Calculated properties

DFT (LDA) predicts that In2WO6 (P4_2/mnm) has a density of 7.83 g/cc and a decomposition energy ΔE_d (compound minus competing phases) of 33 meV/atom.

DFT (r2SCAN) gives a BaSrGe3(010) slab (Cmcm) (remark: on (010), next to Ge and Sr) a r2SCAN activation energy for H2 dissociation from the gas phase of 0.38 eV and a transition-state energy E_TS for dissociative adsorption of H2 (r²SCAN) of 0.38 eV.

hybrid DFT (HSE06) gives GaAl2BO6 (Pnma) a magnetization M of 0.0 μ_B/atom.

hybrid DFT (HSE06) gives CaMg3Se4 (P4/mmm) a theoretical direct gap E_g^dir of 2.66 eV and a bandgap calculated with spin–orbit coupling (SOC) of 2.25 eV.

DFT (r2SCAN) predicts that breithauptite (NiSb) (P6_3/mmc) has a magnetization M of 0.0 μ_B/atom.

HSE06, as a correction to r²SCAN+rVV10 gives a Cd7(SH)S6Cl(001) slab (P2_1/m) an ionization energy (HSE06) of 6.51 eV and a HSE06 electron affinity of the most stable surface of 4.09 eV.

DFT (r2SCAN) gives an interstitial H atom (H_i) in PbPtTe (P2_13) a binding energy of an extra hydrogen atom to the host lattice of -0.29 eV, a relaxation volume of one H interstitial of 6.2 Å³ and a change in total magnetization of the cell upon insertion of one H atom of 0.00 μ_B.

r²SCAN+U predicts that Fe13O20 (P2_1/c) has a ΔH_f of -1.6 eV atom⁻¹.

DFT (r2SCAN) predicts that NdAsO3 (Pnma) has a density of 5.79 g/cc and a decomposition energy ΔE_d (compound minus competing phases) of 113 meV/atom.

DFT (r2SCAN) predicts that Co6GaB2 (Immm) has a ΔH_f of -0.1 eV atom⁻¹.

the study of a defect (r²SCAN, against HSE06's band edges, with one trapped carrier's self-interaction removed) gives an interstitial Cl atom (Cl_i) in CdGeN2 (Pna2_1) a defect formation enthalpy at mid-gap E_F under the growth conditions most favourable to the defect of 5.51 eV and a formation energy of interstitial Cl at mid-gap, referenced to elemental Cl of 3.44 eV.

hybrid DFT (HSE06) predicts that Y3SiN4F (I4/mcm) has a theoretical VBM–CBM gap of 3.0 eV.

DFT (r2SCAN) gives Ca9In2O12 (Cmcm) a density of 4.19 g/cc, a decomposition energy ΔE_d (compound minus competing phases) of 29 meV/atom and a cohesive energy of 5.41 eV atom⁻¹.

DFT (r2SCAN) predicts that Ni5Ir2Al5Si3 (R3m) (no spin) has a ΔH_f of -0.6 eV atom⁻¹.

r²SCAN, against HSE06's band edges predicts that a Ga dopant on a Ge site (GaGe) in GeS2 (I-42d) has a distance of the deepest charge transition level from the closer band edge of 0.85 eV and an acceptor charge transition level referenced to the VBM of 0.85 eV.

DFT (r2SCAN) gives a Ba6Ag5(100) slab (Immm) a surface energy of 0.5 J/m2.